Q: What does r2SCAN+rVV10 give for an MFM capacitor at V = 0 (film: Pca21 Hf$_{0.5}$Zr$_{0.5}$O$_{2}$ (001), both electrodes: TiN (111) with Ti termination) (8 cation planes thick, ordered alloy, rock-salt TiN strained to fit the film, single domain, polarization counted from cubic fluorite, with Ge in place of all the outermost cations at its top interface, polarized toward the top interface, at the interface that the polarization points away from) (remark: not checked against measurements; an interface reacted)?
A: The areal number density of film Hf to electrode Ti contacts is 12.6 per nm², the shortest Hf(film)–Ti(electrode) distance is 2.96 Å and the average length of interfacial contacts between Hf atoms of the film and Ti atoms of the electrode is 3.41 Å.

Q: What does r2SCAN+rVV10 give for a shorted capacitor of polar (Pca21) Hf0.5Zr0.5O2 (001) between W(110) electrodes (8 cation planes thick, ordered alloy, bcc W strained to fit the film, abrupt single-domain model, polarization counted from cubic fluorite, with Ti in place of the metal of the electrode's first plane at its top interface, polarized away from the top interface, at the interface that the polarization points away from) (remark: not checked against measurements)?
A: The areal number density of film Hf to electrode Ti contacts is 12.6 per nm², the shortest Hf(film)–Ti(electrode) distance is 2.99 Å and the average length of interfacial contacts between Hf atoms of the film and Ti atoms of the electrode is 3.42 Å.